Simulation summary

At the WC level, WMo in Cmmm shows a D(E) averaged from about 0.2 eV below to about 0.2 eV above E$_{F}$ of 0.546 states/eV per atom.
At the PW91 level, the (11-20) surface of WP in P-6m2 (6.4 Å film) shows a D(E) averaged from about 0.2 eV below to about 0.2 eV above E$_{F}$ of 0.593 states/eV per atom.
At the r2SCAN meta-GGA level, TiMo in Cmmm shows a D(E) averaged from about 0.2 eV below to about 0.2 eV above E$_{F}$ of 1.159 states/eV per atom and a Fermi-surface average of v$_{F}$ of 4.497 10⁵ m/s.
At the DFT-LDA level, a freestanding sheet of Sn$_{2}$SSe$_{2}$Te in Pm (2 layers) shows a D(E) averaged from about 0.2 eV below to about 0.2 eV above E$_{F}$ of 0.137 states/eV per atom.
At the rev-vdW-DF2 level, the (11-20) surface of HfNbC2 in R-3m (9.7 Å film) shows a D(E) averaged from about 0.2 eV below to about 0.2 eV above E$_{F}$ of 0.379 states/eV per atom.
At the DFT (PBEsol) level, Ti$_{2}$InN$_{3}$(10$\bar{1}$0) surface in P$\bar{3}$m1 (10.6 Å film) shows a D(E) averaged from about 0.2 eV below to about 0.2 eV above E$_{F}$ of 0.299 states/eV per atom.
At the DFT-LDA level, the (010) face of scandium monogermanide (ScGe) in Cmcm (10.1 Å film) shows a D(E) averaged from about 0.2 eV below to about 0.2 eV above E$_{F}$ of 0.612 states/eV per atom.
At the rVV10 level, the (10$\bar{1}$0) face of molybdenum monocarbide (MoC) in P6$_{3}$/mmc (7.6 Å film) shows a D(E) averaged from about 0.2 eV below to about 0.2 eV above E$_{F}$ of 0.411 states/eV per atom.
At the DFT (PBE) level, Ag$_{2}$NiSn(100) surface in P4/nmm (6.3 Å film) (remark: doubtful) shows a D(E) averaged from about 0.2 eV below to about 0.2 eV above E$_{F}$ of 0.507 states/eV per atom.
According to DFT-LDA, a (101)-cut slab of RuNi (about 8 Å thick ({111} on the underlying cubic axes), with Cu for the outermost Ni) has a D(E) averaged from about 0.2 eV below to about 0.2 eV above E$_{F}$ of 1.308 states/eV per atom.
According to DFT (PBEsol), Mn$_{3}$Pt(0001) surface in P6$_{3}$/mmc (8.0 Å film) (remark: doubtful) has a D(E) averaged from about 0.2 eV below to about 0.2 eV above E$_{F}$ of 0.764 states/eV per atom.
According to BLYP, MnCoPdNi(110) surface in Pmm2 (8.5 Å film) has a D(E) averaged from about 0.2 eV below to about 0.2 eV above E$_{F}$ of 0.925 states/eV per atom, a spin polarisation of the electronic states near the Fermi level of -56.15 % and a max. atomic spin moment m$_{s}$ of 3.775 Bohr magnetons.
According to r2SCAN meta-GGA, MnFeNi(11$\bar{2}$0) surface in P3m1 (3.6 Å film) (remark: doubtful) has a D(E) averaged from about 0.2 eV below to about 0.2 eV above E$_{F}$ of 1.585 states/eV per atom.
According to DFT (PBE), lanthanum hexaboride (LaB$_{6}$) in Pm$\bar{3}$m has a D(E) averaged from about 0.2 eV below to about 0.2 eV above E$_{F}$ of 0.128 states/eV per atom.
According to PBE+rVV10L, a (010)-cut slab of Ca$_{2}$AgSi (about 8 Å thick (on the ordered crystal's own axes), with Cd for the outermost Ag) has a D(E) averaged from about 0.2 eV below to about 0.2 eV above E$_{F}$ of 0.627 states/eV per atom.
According to DFT (PBE), a (110)-cut slab of iron mononitride (FeN) (about 9 Å thick) has a D(E) averaged from about 0.2 eV below to about 0.2 eV above E$_{F}$ of 0.673 states/eV per atom.
According to DFT (PBE), a (101)-cut slab of NiFe (about 10 Å thick) has a D(E) averaged from about 0.2 eV below to about 0.2 eV above E$_{F}$ of 0.862 states/eV per atom, a spin polarisation of the electronic states near the Fermi level of -54.41 % and a max. atomic spin moment m$_{s}$ of 2.719 Bohr magnetons.
At the DFT (PBE) level, HfNbAl$_{6}$(010) surface in C2/m (7.8 Å film) shows a D(E) averaged from about 0.2 eV below to about 0.2 eV above E$_{F}$ of 0.595 states/eV per atom.
According to DFT (PBEsol), TiNbGe$_{2}$(100) surface in Cmmm (5.4 Å film) has a D(E) averaged from about 0.2 eV below to about 0.2 eV above E$_{F}$ of 1.053 states/eV per atom.
At the DFT (PBEsol) level, Heusler TiFe$_{2}$Sn(110) surface in Fm$\bar{3}$m (10.5 Å film) (remark: doubtful) shows a D(E) averaged from about 0.2 eV below to about 0.2 eV above E$_{F}$ of 0.961 states/eV per atom.
According to DFT (PBE), Si$_{3}$C(11$\bar{2}$0) surface in R3m (16.5 Å film) has a D(E) averaged from about 0.2 eV below to about 0.2 eV above E$_{F}$ of 0.214 states/eV per atom.
According to optB88-vdW, a (010)-cut slab of Ca$_{2}$SnGe (about 9 Å thick (on the ordered crystal's own axes), with Ba for the outermost Ca) has a D(E) averaged from about 0.2 eV below to about 0.2 eV above E$_{F}$ of 0.642 states/eV per atom.
At the DFT (PBEsol) level, MnNbC$_{2}$(10$\bar{1}$0) surface in P6$_{3}$/mmc (9.8 Å film) (remark: doubtful) shows a D(E) averaged from about 0.2 eV below to about 0.2 eV above E$_{F}$ of 0.623 states/eV per atom.
At the DFT (PBEsol) level, WMn(010) surface in Cmm2 (4.2 Å film) shows a D(E) averaged from about 0.2 eV below to about 0.2 eV above E$_{F}$ of 1.302 states/eV per atom, a spin polarisation of the electronic states near the Fermi level of 4.64 % and a max. atomic spin moment m$_{s}$ of 2.330 Bohr magnetons.